Calculations on a sheet of PbTiBr6 with GLLB-SC yield a calculated E$_{gap}$ of 2.43 eV.

With GW (G₀W₀@PBE), we obtain for AlLuO$_3$ (P3m1) (remark: doubtful) a calculated E$_{gap}$ of 1.82 eV.

With hybrid DFT (HSE06), we obtain for a two-dimensional structure of P$_2$Te$_2$S a calculated E$_{gap}$ of 1.05 eV.

Calculations on Ti$_8$CN$_3$ (P2/m) (+4.5% [010] uniaxial strain, lateral dimensions fixed) with DFT-PBEsol yield a calculated E$_{gap}$ of 0.00 eV.

Calculations on Ba$_2$ZnN$_2$ (I4/mmm) (-3% (100) biaxial strain) with DFT (r2SCAN) yield a calculated E$_{gap}$ of 0.41 eV.

Calculations on fluorite-type SnO2 (Fm-3m) with rSCAN yield a calculated E$_{gap}$ of 0.79 eV. Experiment gives SnO2 (P42/mnm) a band gap of 3.5 eV (approximate).

Calculations on a two-dimensional structure of ordered YCI$_{0.5}$Br$_{0.5}$ (in-plane uniaxial ε = -3%, ⊥ shortest lattice translation) with DFT-PBE yield a calculated E$_{gap}$ of 0.00 eV.

With DFT-PBE, we obtain for MoReSe$_4$ (Cm) (at the lattice parameters of MoReTe$_4$) a calculated E$_{gap}$ of 0.00 eV.

With LAK, we obtain for NbTaCSi (R3m) a calculated E$_{gap}$ of 0.00 eV.

Calculations on aluminum nitride with GW (G₀W₀@PBE) yield a calculated E$_{gap}$ of 5.49 eV. When AlN (P63mc) is measured, the band gap is 6.2 eV (wurtzite, 298 K).

Calculations on Pb$_3$S$_2$Se (I4/mmm) (+2.4% (001) biaxial strain, out-of-plane dimension fixed) with HSE06@PBE yield a calculated E$_{gap}$ of 0.92 eV.

Calculations on a two-dimensional structure of Mo$_3$S$_4$Te$_2$ (-1.6% uniaxial strain along the shortest lattice vector) with PBE0@PBE yield a calculated E$_{gap}$ of 2.73 eV.